DFT results

| crystal | symmetry | case | functional | remark | result |
|---|---|---|---|---|---|
| PdPtAuCu2 | Cm, No. 8 | at 10 GPa | r2SCAN+SOC | - | mean density of states in a window of roughly ±0.2 eV centred on EF 0.414 states/eV per atom |
| L12 PtNi3 | Pm-3m | +2% biaxial strain in the (110) plane, other dimensions held | SCAN | - | mean density of states in a window of roughly ±0.2 eV centred on EF 1.209 states/eV per atom; Fermi-surface average of vF 2.806 10⁵ m/s; spin polarisation near the Fermi level -74.06 %; largest local magnetic moment (spin contribution) 0.935 μB |
| Si4C3Ge | P-43m, No. 215 | at 8 GPa | HSE12 | - | mean density of states in a window of roughly ±0.2 eV centred on EF 0.051 states/eV per atom |
| Y4PNS2 | P2/m, No. 10 | - | HISS | - | mean density of states in a window of roughly ±0.2 eV centred on EF 0.241 states/eV per atom |
| AlMoSiN | P63mc, No. 186 | - | PBEsol | - | mean density of states in a window of roughly ±0.2 eV centred on EF 0.478 states/eV per atom; polycrystalline shear modulus in the Voigt-Reuss-Hill approximation 82.42 GPa; VRH Young's modulus 216.3 GPa; C11 324.0 GPa; C12 129.7 GPa; C13 111.4 GPa |
| Zr3SnO | Pm-3m, No. 221 | - | PBEsol | - | mean density of states in a window of roughly ±0.2 eV centred on EF 1.407 states/eV per atom |
| Ni3N | P6322, No. 182 | - | PBEsol | - | mean density of states in a window of roughly ±0.2 eV centred on EF 0.594 states/eV per atom |
| BaPtAlSn2 | Imm2, No. 44 | on the lattice of BaPtInSn2 | optB88-vdW | - | mean density of states in a window of roughly ±0.2 eV centred on EF 0.433 states/eV per atom |
| ScHf2B6 | P6/mmm | - | LDA | - | mean density of states in a window of roughly ±0.2 eV centred on EF 0.166 states/eV per atom |
| Hf3Zr | Pmm2, No. 25 | - | PBEsol | - | mean density of states in a window of roughly ±0.2 eV centred on EF 0.877 states/eV per atom; Fermi-surface average of vF 3.185 10⁵ m/s; polycrystalline shear modulus in the Voigt-Reuss-Hill approximation 51.39 GPa; VRH Young's modulus 133.4 GPa; orientationally averaged unscreened plasma frequency 3.986 eV; orientation-averaged ρλ product 14.66 10⁻¹⁶ Ω m² |
| Ru2CuAl3 | Cmmm, No. 65 | at 7.5 GPa | LDA | - | mean density of states in a window of roughly ±0.2 eV centred on EF 0.309 states/eV per atom |
| MoAl2 | P2/m, No. 10 | - | r2SCAN | - | mean density of states in a window of roughly ±0.2 eV centred on EF 0.645 states/eV per atom; orientationally averaged unscreened plasma frequency 4.620 eV; orientation-averaged ρλ product 11.16 10⁻¹⁶ Ω m² |
| TiTaNbAl | F-43m, No. 216 | - | LDA | - | mean density of states in a window of roughly ±0.2 eV centred on EF 0.884 states/eV per atom; Fermi-surface average of vF 2.981 10⁵ m/s; polycrystalline shear modulus in the Voigt-Reuss-Hill approximation 47.75 GPa; VRH Young's modulus 131.0 GPa; C11 208.8 GPa; C12 150.4 GPa |
| CaScNi2As2 | P-3m1, No. 164 | on the lattice of CaYNi2As2 | MS1 | - | mean density of states in a window of roughly ±0.2 eV centred on EF 0.517 states/eV per atom |
| VAg | P4/nmm | - | HISS | - | mean density of states in a window of roughly ±0.2 eV centred on EF 0.576 states/eV per atom |
| La4SnGe3 | Cm, No. 8 | -3% biaxial strain in the (010) plane | SCAN | - | mean density of states in a window of roughly ±0.2 eV centred on EF 0.886 states/eV per atom |
| TiMo7 | P4/mmm, No. 123 | - | HSE06 | - | mean density of states in a window of roughly ±0.2 eV centred on EF 0.405 states/eV per atom |
| Nb3Mo3RuRh | Pmm2, No. 25 | - | HSE06 | - | mean density of states in a window of roughly ±0.2 eV centred on EF 0.759 states/eV per atom |
| TiMoInC | P63mc, No. 186 | - | WC | - | mean density of states in a window of roughly ±0.2 eV centred on EF 0.406 states/eV per atom |
| Nb3TiCN2 | Imm2, No. 44 | - | r2SCAN | - | mean density of states in a window of roughly ±0.2 eV centred on EF 0.460 states/eV per atom |
| Ni3Ag | Pm-3m, No. 221 | - | TPSS | - | mean density of states in a window of roughly ±0.2 eV centred on EF 1.160 states/eV per atom; Fermi-surface average of vF 2.827 10⁵ m/s; spin polarisation near the Fermi level -67.13 %; largest local magnetic moment (spin contribution) 0.528 μB |
| MoAlGe | P3212, No. 153 | on the lattice of MoSiGe | optB88-vdW | - | mean density of states in a window of roughly ±0.2 eV centred on EF 0.601 states/eV per atom |
| BaMg | Cmcm, No. 63 | - | r2SCAN+SOC | doubtful: it relaxed to a cell whose proportions differ from the given one's by over 8% | mean density of states in a window of roughly ±0.2 eV centred on EF 1.054 states/eV per atom; Fermi-surface average of vF 2.751 10⁵ m/s |
| YRu2Zn2C | P4/mmm | - | WC | - | mean density of states in a window of roughly ±0.2 eV centred on EF 0.468 states/eV per atom |
| TiAgAl2 | P4/mmm, No. 123 | - | HSE06 | - | mean density of states in a window of roughly ±0.2 eV centred on EF 0.346 states/eV per atom; Fermi-surface average of vF 6.262 10⁵ m/s |
| Mo2Si3C5 | R3m, No. 160 | -1% uniaxial strain along [0001] | r2SCAN+D3(BJ)+SOC | - | mean density of states in a window of roughly ±0.2 eV centred on EF 0.303 states/eV per atom |
| MgPd2Zn | P4/mmm, No. 123 | - | r2SCAN | - | mean density of states in a window of roughly ±0.2 eV centred on EF 0.240 states/eV per atom; Fermi-surface average of vF 10.07 10⁵ m/s; orientationally averaged unscreened plasma frequency 6.951 eV; ωp (basal plane) 6.152 eV; intraband plasma energy for polarisation parallel to the c axis 8.320 eV; orientation-averaged ρλ product 11.79 10⁻¹⁶ Ω m² |
| Hf6CO2 | P-31m, No. 162 | - | PBEsol | - | mean density of states in a window of roughly ±0.2 eV centred on EF 0.782 states/eV per atom; polycrystalline shear modulus in the Voigt-Reuss-Hill approximation 84.00 GPa; VRH Young's modulus 218.4 GPa; C11 303.2 GPa; C12 123.4 GPa; C13 117.7 GPa |
| LiAg2Ge | Fm-3m | - | LDA | - | mean density of states in a window of roughly ±0.2 eV centred on EF 0.236 states/eV per atom; Fermi-surface average of vF 10.65 10⁵ m/s; polycrystalline shear modulus in the Voigt-Reuss-Hill approximation 28.61 GPa; VRH Young's modulus 77.76 GPa; C11 103.8 GPa; C12 86.09 GPa |
| TiWInC | P63mc, No. 186 | - | WC | - | mean density of states in a window of roughly ±0.2 eV centred on EF 0.404 states/eV per atom |
| TaZnAl2 | I-4m2, No. 119 | - | WC | - | mean density of states in a window of roughly ±0.2 eV centred on EF 0.348 states/eV per atom; Fermi-surface average of vF 5.439 10⁵ m/s |
| ZrTe2 | R-3m, No. 166 | at 1.5 GPa | LDA | - | mean density of states in a window of roughly ±0.2 eV centred on EF 0.322 states/eV per atom; Fermi-surface average of vF 5.137 10⁵ m/s |